First-principles data

Calculations on Cu2HgSiTeS3 (Cm) with hybrid DFT (HSE06) yield a calculated band gap of 1.21 eV.

Calculations on Sr3IrN3 (P63/m) with DFT (r2SCAN) yield a calculated band gap of 0.00 eV.

With r²SCAN+rVV10, we obtain for C13H12O2S2 (P21) a calculated band gap of 2.76 eV.

Calculations on SrIr3 (R-3m) with DFT (r2SCAN) yield a calculated band gap of 0.00 eV.